[DFT (r2SCAN)] W-doped Rh Σ5 (210)[001] symmetric tilt grain boundary (fcc), on a Rh site at a distance of 2.8 Å from the grain boundary plane, 1 solute atom per 0.81 nm² of boundary (remark: this method missed its lab check): segregation energy relative to a substitutional site in bulk Rh (negative = favorable segregation) = -0.06 eV